First-principles data

Ag₅Cu₃HO₁₆P₄ in C2/c; DFT-r2SCAN; calculated Eg^dir: 1.04 eV
RaVN2 in Cmce; DFT-HSE06; calculated Eg^dir: 1.28 eV; calculated Eg^SOC: 1.17 eV; calculated direct band gap with SOC: 1.28 eV